Calculations on tetragonal Ru3Pt2Ni3 (P4mm) with DFT-PBEsol yield an electronic DOS in a window of about ±0.2 eV centered on the Fermi energy of 1.293 states/eV per atom.